First-principles data

We ran MS-PBEl on the (0001) surface of PtPd3Bi8 (R-3) (11.7 Å film) (remark: doubtful: it includes the strain energy of another functional's geometry) and found that its surface energy is 0.7 J/m2.